Calculated properties

We ran r2SCAN meta-GGA on ordered Rb2.5K0.5MoSe4 [P-42m, #111] and found that its density ρ is 3.828 g/cm3, its average nearest-neighbour interatomic distance is 2.747 Å, its unit cell dimension a is 8.289 Å, its unit-cell edge length c is 8.146 Å, its mean bond length at the K site for 4-fold coordination is 3.298 Å and its mean bond length at the Rb site for 4-fold coordination is 3.378 Å.
We ran HSE06 hybrid DFT on TlCrO2Cl2 [Pmm2] and found that its total magnetic moment per atom is 0.50 μ_B/atom.
We ran PET-OMAD-S (machine-learned potential) on PtNbS2TeSe [P1, #1] (remark: doubtful: it includes the strain energy of another functional's geometry) and found that its ΔH_mix relative to NbPtS2Se2 (Cm) and NbPtS2Te2 (Cm) is 6.337 meV atom⁻¹.
We ran PET-MAD-S 1.6 (machine-learned potential) on Cu2Pd5Ti [I4/mmm, #139] and found that its isotropic shear modulus μ (Hill approximation) is 67.42 GPa, its VRH Young's modulus is 175.8 GPa, its C11 is 218.0 GPa, its C12 is 105.0 GPa, its C13 is 124.4 GPa and its C33 is 200.2 GPa.
When CrMo2TaN2 [P4mm, #99] is calculated with GGA-PBEsol, the density of states within about 0.4 eV of the Fermi energy is 0.479 states/eV per atom, the spin polarization around the Fermi energy is 21.85 % and the largest single-site spin moment (m_max) is 1.799 μ_B.
When a (10-11) slab of Ni6Ti7 [R-3m, #166] (4.1 Å film) is calculated with SevenNet-l3i5 (machine-learned potential), the γ_surf is 1.54 J m⁻².
We ran HSE06 hybrid DFT on a neutral N interstitial in BaRh6Ge4 [P-6m2] (33-atom cell, from the pure elements) (remark: doubtful: it includes the strain energy of another functional's geometry) and found that its formation enthalpy is 2.34 eV.
When a neutral Al monovacancy (site 1 of 2) in Al2Ga2BAs5 [Cm, #8] (30-atom cell) is calculated with HSE06 hybrid DFT, the calculated widest band gap in the vicinity of the Fermi level is 0.981 eV and the calculated HOMO-LUMO gap is 0.000 eV.